First-principles data

With rev-vdW-DF2, we obtain for Ni(iPr-amd)2(ads) → Ni(CH3CH(CH3)NC(CH3)NC(CH3)CH3)(iPr-amd)(ads) + H(ads) on CH3-precovered (7.3 per nm²) Al/Ni-terminated NiAl(110) (1.64 nm² cell, iPr-amd: N,N'-diisopropylacetamidinate) (remark: this method missed its lab check on clean surfaces' barriers) an activation energy from the adsorbed reactant of 1.30 eV and an E_TS relative to the gas-phase reactant of 0.24 eV.
Calculations on the reaction CH3CH2I* → CH3CHI* + H* on Co(0001) with r2SCAN+rVV10//rev-vdW-DF2 (remark: the same calculation in rev-vdW-DF2 missed its lab check; the path may rise further; only an estimate, as no saddle converged; a reactant or product has no intact minimum; further bonds break past the saddle) yield an activation energy from the adsorbed reactant of 0.03 eV and an E_TS relative to the gas-phase reactant of -1.17 eV.
With rev-vdW-DF2, we obtain for the reaction H2* → 2 H* on Al-terminated RuAl(100) precovered with 7.4 CH3 per nm² (surface cell area 1.07 nm²) (remark: this method missed its lab check on clean surfaces' barriers; a stray imaginary mode, so a lower structure may lie near) an activation energy from the adsorbed reactant of 0.97 eV.
Calculations on cyclo[C(CH3)N(CH3)SiHN(CH3)](ads) → cyclo[C(CH3)N(CH3)SiN(CH3)](ads) + H(ads) on Ni/Si-terminated NiSi(010), axes ordered b < a < c with rev-vdW-DF2 (remark: this method missed its lab check) yield an activation energy from the adsorbed reactant of 0.83 eV.
Calculations on H2O2* → OOH* + H* on Rh(111) precovered with 3.0 PF3/nm² (surface cell area 1.01 nm²) with rev-vdW-DF2 (remark: this method missed its lab check on clean surfaces' barriers; only an estimate, as no saddle converged; further bonds break past the saddle) yield an activation energy from the adsorbed reactant of 0.45 eV.
Calculations on dissociation of adsorbed CHCHCHC into CCHCHC* and H* on Al-terminated Ni2Al3(10-11) with optB88-vdW//rev-vdW-DF2 (remark: the same calculation in rev-vdW-DF2 missed its lab check) yield an activation energy from the adsorbed reactant of 1.68 eV.
With r2SCAN+rVV10//rev-vdW-DF2, we obtain for HCOOH* → COOH* + H* on Mo(110) precovered with 2.7 N(CH3)2/nm² (surface cell area 1.12 nm²) (remark: the same calculation in rev-vdW-DF2 missed its lab check on clean surfaces' barriers) an activation energy from the adsorbed reactant of 0.30 eV, a reverse activation energy relative to the separately adsorbed products of 1.04 eV and a ΔE_TS relative to the clean surface (gas-phase reference for both) of 0.00 eV.
Calculations on the elementary step MoCl5* → MoCl4* + Cl* on Si-terminated MoSi2(112) (tetragonal phase) at an initial Cl* coverage of 4.8 nm⁻² (surface cell area 1.24 nm²) with r2SCAN+rVV10//rev-vdW-DF2 (remark: the same calculation in rev-vdW-DF2 missed its lab check on clean surfaces' barriers; the surface itself rearranges; the layer rearranges into a higher form than its reference, and a lower one may exist; it may split as it lands) yield an activation energy from the adsorbed reactant of 0.58 eV.
With RPBE//rev-vdW-DF2, we obtain for the reaction Ir(hfac)(CO)2* → Ir(CO)2* + hfac* on Ir(111) precovered with 5.6 CO per nm² (1.61 nm² cell, hfac: hexafluoroacetylacetonate) (remark: DFT didn't follow the whole path; the reactant is unbound in this method, so this means little) an activation energy from the adsorbed reactant of 0.77 eV.
Calculations on AlCl2I* → AlClI* + Cl* on D0₂₃-ZrAl3(110), Al-terminated with rev-vdW-DF2 (remark: this method missed its lab check) yield an activation energy from the adsorbed reactant of 0.10 eV and an E_TS relative to the gas-phase reactant of -2.27 eV.
With RPBE//rev-vdW-DF2, we obtain for the Hf(NH)Cl2* fragmentation step giving HfCl2* + NH* on a HfN(100) slab with an Hf/N mixed termination an activation energy from the adsorbed reactant of 2.01 eV.
With optB88-vdW//rev-vdW-DF2, we obtain for Cu(dmap)2* → Cu(CH3N(CH3)CH2CH(CH2)O)(dmap)* + H*, θ-CuAl2(001) (Al-terminated), 2.7 C2H5 nm⁻² precoverage (1.83 nm² cell, dmap: 1-dimethylamino-2-propoxide) (remark: the same calculation in rev-vdW-DF2 missed its lab check on clean surfaces' barriers; the surface itself rearranges; an adsorbed state may be short-lived) an activation energy from the adsorbed reactant of 1.59 eV.